crystal & symmetry & theory & remark & crystal density [g cm⁻³] & experimental value \\
\hline
zinc antimonide (Zn8Sb) & I4/mmm, no. 139 & r2SCAN & elastically unstable & 7.37 & - \\
cubic calcium metatantalate & - & r2SCAN & - & 7.02 & - \\
ordered Hf0.25Zr0.75V2 & R3m, no. 160 & r2SCAN & elastically unstable & 7.00 & - \\
La3Nb2N5Se2 & I4/mmm, no. 139 & r2SCAN & - & 6.76 & - \\
lanthanum copper zinc germanide (La2CuZn4Ge3) & P-4m2, no. 115 & r2SCAN & - & 7.15 & - \\
intermetallic SrCuSn3 & Cmcm, no. 63 & r2SCAN & - & 6.46 & - \\
La4Pt2O & I4/mmm & r2SCAN & - & 8.82 & - \\
calcium gallium germanide (Ca5Ga2Ge) & I4/mcm, no. 140 & r2SCAN & - & 3.03 & - \\
bismuth copper chromium oxide (BiCuCr2O8) & I-4m2, no. 119 & r²SCAN+U & - & 5.38 & - \\
LaAu5Si2 & Immm & r2SCAN & - & 12.6 & - \\
intermetallic La2PdGa12 & P4/nbm, no. 125 & r2SCAN & - & 6.91 & - \\
iron silicide (Fe5Si3) & Im-3m, no. 229 & r2SCAN & - & 7.28 & Fe5Si3 (hexagonal, P63/mcm): density = 6.55 g/cm³ \\